Simulation summary

A sheet of titanium disulfide (bilayer, 0° twist, S atop Ti) was studied in PBE+D3(BJ) (remark: doubtful), where its average DOS within approximately ±0.2 eV of the Fermi level equals 0.143 states/eV per atom.
Within LDA, a sheet of B2 C1 Te1 (bilayer, 0° twist, B atop Te) is found to have an average DOS within approximately ±0.2 eV of the Fermi level of 0.225 states/eV per atom.
Within optB88-vdW, a sheet of titanium diselenide (double layer, interlayer rotation 180°, Se at the Ti top site) is found to have an average DOS within approximately ±0.2 eV of the Fermi level of 0.297 states/eV per atom.
Within LDA (VWN), a sheet of In2Te3 (two layers, parallel, Te over In) is found to have an average DOS within approximately ±0.2 eV of the Fermi level of 0.553 states/eV per atom.
A sheet of Ce2 I2 Te1 (bilayer, 0° twist, I atop Te) was studied in PBE+D3(BJ), where its average DOS within approximately ±0.2 eV of the Fermi level equals 2.595 states/eV per atom, its spin polarisation of the electronic states near the Fermi level equals 80.91 %, its max. atomic spin moment m$_{s}$ equals 1.036 μB and its binding energy per unit area between the two layers equals 0.268 J m-2.
A sheet of Ni1 Pt1 Se2 (bilayer, 0° twist, Se atop Ni) was studied in optB88-vdW, where its average DOS within approximately ±0.2 eV of the Fermi level equals 0.644 states/eV per atom.
Within rSCAN, a sheet of tantalum disulfide is found to have an average DOS within approximately ±0.2 eV of the Fermi level of 0.723 states/eV per atom.
A sheet of vanadium ditelluride (bilayer, 0° twist, Te atop V) was studied in PBE+D3(BJ), where its average DOS within approximately ±0.2 eV of the Fermi level equals 0.638 states/eV per atom, its spin polarisation of the electronic states near the Fermi level equals -9.23 %, its max. atomic spin moment m$_{s}$ equals 0.721 μB and its binding energy per unit area between the two layers equals 0.585 J m-2.
Within LDA, a sheet of cobalt dioxide (parallel-stacked bilayer, O on top of O) is found to have an average DOS within approximately ±0.2 eV of the Fermi level of 0.845 states/eV per atom, a spin polarisation of the electronic states near the Fermi level of -52.15 % and a max. atomic spin moment m$_{s}$ of 0.644 μB.
A sheet of zirconium ditelluride was studied in optB88-vdW, where its average DOS within approximately ±0.2 eV of the Fermi level equals 0.319 states/eV per atom.
A sheet of vanadium disulfide (double layer, interlayer rotation 180°, S at the V top site) was studied in LDA, where its average DOS within approximately ±0.2 eV of the Fermi level equals 0.959 states/eV per atom, its max. atomic spin moment m$_{s}$ equals 0.000 μB and its spin polarisation of the electronic states near the Fermi level equals -8.46 %.
A sheet of Se1 Te1 Zr1 (bilayer, 0° twist, Se atop Zr) was studied in PBE+D3(BJ), where its average DOS within approximately ±0.2 eV of the Fermi level equals 0.250 states/eV per atom and its binding energy per unit area between the two layers equals 0.402 J m-2.
A sheet of Hf1 S1 Te1 (double layer, interlayer rotation 180°, Te at the S top site) was studied in MS2, where its average DOS within approximately ±0.2 eV of the Fermi level equals 0.197 states/eV per atom.
A sheet of Al2 Ge1 I2 Pb1 (bilayer, 0° twist, I atop Al) was studied in PBE+D3(BJ), where its average DOS within approximately ±0.2 eV of the Fermi level equals 0.345 states/eV per atom and its binding energy per unit area between the two layers equals 0.275 J m-2.
Within PBE, a sheet of Hf1 Se1 Te1 (bilayer, 180° twist, Te on top of Te) is found to have an average DOS within approximately ±0.2 eV of the Fermi level of 0.208 states/eV per atom.
A sheet of Br2 Ti1 Zr1 was studied in LDA, where its average DOS within approximately ±0.2 eV of the Fermi level equals 0.604 states/eV per atom.